Computed values

| Formula | Symmetry | Case | Theory | Result |
|---|---|---|---|---|
| Ta3Nb2CrC6 | No. 156 | neutral antisite chromium on the tantalum sublattice (CrTa) (site 2 of 3), 48-atom cell | r2SCAN | density of states within about 0.4 eV of the Fermi level 0.324 states/eV per atom; spin polarisation near the Fermi level 7.38 %; net spin moment of the cell 12.02 μB; largest spin moment on one atom 2.416 μB |
| Pd3In2S2 | No. 166 | neutral indium vacancy (VIn) (6-fold site), 28-atom cell | HSE06 | density of states within about 0.4 eV of the Fermi level 0.335 states/eV per atom |
| HfV2Mo3Si3 | No. 38 | - | r2SCAN | density of states within about 0.4 eV of the Fermi level 0.644 states/eV per atom; energy of mixing from HfMoSi and VMoSi in the P-62m structure 26.42 meV/atom |
| ordered Hf0.5Ti0.5Nb3 | No. 65 | substitutional tungsten on the niobium site (WNb) (next to 2 Hf, 10 Nb and 2 Ti), 1 in 24 | SCAN+rVV10 | density of states within about 0.4 eV of the Fermi level 1.436 states/eV per atom |
| Hf3Zr2Se6Te4 | No. 156 | substitutional tantalum on the zirconium site (TaZr) (site 1 of 2), 1 in 6 | LDA | density of states within about 0.4 eV of the Fermi level 0.300 states/eV per atom |
| ZrMo2VS8 | No. 25 | substitutional tellurium on the sulfur site (Te_S) (next to 2 Mo and 1 V), 1 in 16 | HSE06+D3(BJ) | density of states within about 0.4 eV of the Fermi level 0.303 states/eV per atom |
| Ta3NbV2C6 | No. 156 | neutral carbon vacancy (Vac_C) (site 4 of 6), 48-atom cell | HSE12 | density of states within about 0.4 eV of the Fermi level 0.296 states/eV per atom |
| HfTiGa2 | P4/mmm | - | HSE06 | density of states within about 0.4 eV of the Fermi level 0.476 states/eV per atom |
| MnFe3Al2B4 | No. 8 | - | PBEsol | density of states within about 0.4 eV of the Fermi level 0.518 states/eV per atom; spin polarisation near the Fermi level 4.44 %; largest spin moment on one atom 1.191 μB; energy of mixing from Mn2AlB2 and Fe2AlB2 in the Cmmm structure 5.785 meV/atom |
| V3Mo4 | No. 148 | substitutional hafnium on the molybdenum site (Hf_Mo) (next to 2 Mo and 6 V), 1 in 16 | OFR2 | density of states within about 0.4 eV of the Fermi level 0.847 states/eV per atom |
| W2Ir9Pt | P4/mmm | - | HSE06 | density of states within about 0.4 eV of the Fermi level 0.438 states/eV per atom |
| Ti2Cu3Al | No. 194 | neutral antisite aluminum on the titanium sublattice (AlTi), 36-atom cell | r2SCAN | density of states within about 0.4 eV of the Fermi level 0.603 states/eV per atom; spin polarisation near the Fermi level 10.02 %; net spin moment of the cell 15.05 μB; largest spin moment on one atom 1.181 μB |
| Heusler Co2MnGa | - | substitutional platinum on the cobalt site (PtCo), 1 in 16 | r2SCAN | density of states within about 0.4 eV of the Fermi level 0.738 states/eV per atom; spin polarisation near the Fermi level 4.83 %; net spin moment of the cell 36.2 μB; largest spin moment on one atom 3.110 μB |
| CoNiCuAl3 | No. 99 | substitutional iron on the nickel site (FeNi), 1 in 4 | PBEsol | density of states within about 0.4 eV of the Fermi level 0.408 states/eV per atom; spin polarisation near the Fermi level 4.20 % |
| Ti4Fe5Al | P4/mmm | - | TM | density of states within about 0.4 eV of the Fermi level 0.561 states/eV per atom |
| Tb3Mn3Ga2Si | P31m | - | SCAN+rVV10 | density of states within about 0.4 eV of the Fermi level 1.237 states/eV per atom; spin polarisation near the Fermi level -52.88 %; largest spin moment on one atom 5.939 μB |
| BaZnAl3 | I4mm | - | HSE06 | density of states within about 0.4 eV of the Fermi level 0.281 states/eV per atom |
| Ti2Ru3Ga | No. 164 | - | MS-B86bl | density of states within about 0.4 eV of the Fermi level 0.568 states/eV per atom |
| full-Heusler HfNi2Sn | No. 225 | - | MS-B86bl | density of states within about 0.4 eV of the Fermi level 0.503 states/eV per atom |
| Ru3Ni | No. 187 | substitutional gold on the nickel site (AuNi), 1 in 9 | optB86b-vdW | density of states within about 0.4 eV of the Fermi level 1.026 states/eV per atom |
| Ca2MgNi4Sb3 | No. 115 | neutral interstitial magnesium (Mg_i), 30-atom cell | HSE06 | density of states within about 0.4 eV of the Fermi level 0.303 states/eV per atom |
| MgLa2Zn4Si3 | No. 21 | substitutional aluminum on the zinc site (AlZn) (site 1 of 3), 1 in 12 | AM05 | density of states within about 0.4 eV of the Fermi level 0.356 states/eV per atom |
| SrAgO2 | No. 123 | - | r2SCAN | density of states within about 0.4 eV of the Fermi level 0.145 states/eV per atom |
| TiGaF6 | No. 148 | substitutional cobalt on the titanium site (CoTi), 1 in 4 | PBEsol | density of states within about 0.4 eV of the Fermi level 0.434 states/eV per atom; spin polarisation near the Fermi level 50.54 %; net spin moment of the cell 4.928 μB; largest spin moment on one atom 2.609 μB |
| Ba5V5O14 | No. 164 | substitutional arsenic on the oxygen site (As_O) (2-fold site), 1 in 14 | PBEsol | density of states within about 0.4 eV of the Fermi level 0.352 states/eV per atom; spin polarisation near the Fermi level 52.59 %; net spin moment of the cell 4 μB; largest spin moment on one atom 1.355 μB |
| Y2FeAl4Ge2 | No. 139 | neutral antisite germanium on the aluminum sublattice (GeAl), 36-atom cell | PBEsol | density of states within about 0.4 eV of the Fermi level 0.375 states/eV per atom |
| La6Pd9Au3Si2Sb10 | No. 3 | far pair | HISS | density of states within about 0.4 eV of the Fermi level 0.261 states/eV per atom |
| Ag5Al6 | C2/m | - | MS0 | density of states within about 0.4 eV of the Fermi level 0.291 states/eV per atom |
| Ti3Ni4 | No. 148 | substitutional iron on the nickel site (FeNi) (8-fold site), 1 in 16 | HSE06 | density of states within about 0.4 eV of the Fermi level 0.490 states/eV per atom |
| La2PdCu3Sn4 | No. 21 | substitutional antimony on the tin site (SbSn) (site 2 of 3), 1 in 12 | r2SCAN | density of states within about 0.4 eV of the Fermi level 0.410 states/eV per atom |
| PdNi3N | No. 12 | neutral nitrogen vacancy (VN), 30-atom cell | HSE06 | density of states within about 0.4 eV of the Fermi level 0.580 states/eV per atom |
| L12 NbRu3 | No. 221 | substitutional cobalt on the niobium site (CoNb), 1 in 8 | HSE06 | density of states within about 0.4 eV of the Fermi level 0.756 states/eV per atom; spin polarisation near the Fermi level -8.39 %; largest spin moment on one atom 2.141 μB |